DFT results

compound	case	method	remark	lowest removal energy found among the sites, with any ligands supplied by the surface [eV]
Ge(110), with one H on each top Ge atom, after adsorbing 4.4 H per nm²	removal of one surface atom as GeH4(g), 1.36 nm² cell	HSE06//r2SCAN+rVV10	not checked against measurements; a rebuilt layer, which a real surface needn't reach; an upper bound	0.54